OH-terminated α-Al2O3(0001) with 15.3 bridging OH nm⁻², loss peak (mostly the O-H stretch of OH bonded to two Al; the higher in wavenumber of 2 such) in the infrared difference spectrum (after less before, reacting groups only, field normal to the surface, 20 cm-1 line width) of the step O-H* + MoF6 → O-MoF5* + HF, cell area 1.4 nm² by r²SCAN+rVV10 (remark: such values missed their lab check in r2SCAN+rVV10; the product may have lower forms) → harmonic frequency 3865 1/cm